Simulation summary

PW6B95-D3(BJ)//ωB97X-D3(BJ) gives the product complex of the gas-phase protolysis MoHCp(CO)3 + CH3OH → MoH(CH3O)(CO)3 + CpH (calculated as a singlet) (remark: not checked against measurements) a ΔH(298 K) relative to separated reactants of 160.3 kJ mol⁻¹.
r²SCAN-D4//ωB97X-D3(BJ) gives the gas-phase dissociative ionization e⁻ + MnCp(CO)(PH3) → MnCp(PH3) + CO⁺ + 2 e⁻ (remark: not checked against measurements; a ground state's spin is unsure) a thermodynamic threshold (T = 0 K) of 15.62 eV.
HISS gives oxygen vacancy near the a-Al2O3/a-SiO2 interface (depth in a-Al2O3 = 5.2 Å, relative to interface 1) (remark: one site in one model; a metastable level in HSE06; the glass itself may hold the carrier; includes a wider rearrangement of the stack; the carrier is trapped on other atoms nearby; the same calculation in HSE06 missed its lab check) a 0/-1 trap level above the valence band edge of amorphous Al2O3 of 6.14 eV.
transition-state theory on r²SCAN+rVV10 with PBEsol's prefactor predicts that a single Pd adatom at an A step (with a square microfacet) of Hf(0001) (remark: this method missed its lab check on barriers; the slab's magnetism may be an artefact) has a per-path rate constant for interlayer hopping down the step at 25 °C of 2.3e-09 s⁻¹, a per-path rate constant for interlayer hopping down the step at 100 °C of 3.9e-05 s⁻¹, a per-path rate constant for interlayer hopping down the step at 250 °C of 2.5 s⁻¹ and a per-path rate constant for interlayer hopping down the step at 400 °C of 1200 s⁻¹.
r²SCAN on PBEsol geometries predicts that germanium atoms randomly occupying molybdenum lattice sites in Mo [Im-3m] (defect-to-lattice-site ratio 6.0:100) has an approx. Mo share of PDOS(EF) of 99 % and an approx. Ge share of PDOS(EF) of 1 %.
r²SCAN ΔSCF on r²SCAN+rVV10 geometries gives a surface Si atom (bonded to 3 Si, and to F of the adsorbate; 2.0 Å below the adsorbate-free surface's top heavy atom) beside reacted TaF5 (turned into ClF5Ta (with Cl from the slab, on Si)) on Si(100)-(2×1), with one Cl on each dimer atom (coverage 0.85 per nm²) (remark: its lab check passed, but had no case like this; other products may be lower) a BE(Si 2p3/2) relative to E_vac of the surface prior to adsorption (single-line experimental calibration) of 106.40 eV, a Si 2p3/2 core-level shift with respect to the substrate line of 1.47 eV, an initial-state contribution to the substrate-referenced silicon 2p3/2 binding-energy shift of 1.16 eV and a core-hole screening contribution to the Si 2p3/2 BE shift relative to the substrate signal of 0.31 eV.
r²SCAN+rVV10 on r²SCAN geometries gives a single interstitial Ir atom in a-Al2SiO5 (in charge state +3, EF = (E_VBM + E_CBM)/2, averaged over the most favourable site per cell) (remark: not checked against measurements; a learned potential made the glass) a solution energy relative to bulk Ir of 6.82 eV and an incorporation energy relative to an isolated Ir atom of -0.76 eV.
r²SCAN predicts that GaAlAs2 (space group P-4m2) in which C replaces 3.12% of the Al atoms (3.4×10²⁰ cm⁻³) (ordered alloy, neutral dopants in a periodic supercell, undoped r2SCAN lattice parameters, without SOC) (remark: not checked against measurements) has a conduction band energy at the Γ point with respect to the CBM in the pristine host of 0.074 eV, a Δ(EΓ − Ec) of the Γ conduction valley on doping of 0.107 eV, an energy of the conduction-band valley at fractional position 0.94 along the Γ→M line relative to the conduction-band minimum, undoped host of 0.304 eV and a Δ energy of the conduction valley 0.94 of the way from Γ to M above the CBM, doped vs. undoped of 0.030 eV.